Simulation summary

Formula & Space group & System & Theory & Density of states within about 0.4 eV of the Fermi level [states/eV per atom] \\
\hline
Rh$_3$CuAl$_4$ & Pmmm & neutral aluminum antisite on the copper site, 32-atom cell & LDA & 0.314 \\
cadmium silicon diarsenide (CdSiAs$_2$) & P-4m2 & neutral cadmium antisite on the arsenic site, 32-atom cell & vdW-DF3-opt1 & 0.230 \\